- baddeleyite-type HfO2, O-site Se (Se_O), at the O site with 4 Hf neighbors (average distance 2.20 Å), spin moment 0 μB in the +6 charge state and 1 μB in the +5 charge state, with the +6 charge state in a metastable structure: DFT (r2SCAN) (remark: it has rearranged away from the named sites; one charge is never the lowest (negative U); an unsure charge correction; one charge would lose its carrier to a band; from an extrapolated curve; such values missed their lab check) relaxation energy (charge +6, from the geometry of charge +5) 1.41 eV